First-principles data

Calculations on KCu4In6 in P-6m2 with GGA-PBEsol (remark: doubtful) yield a N(E) within ~0.4 eV of E<sub>F</sub> of 0.331 states/eV per atom.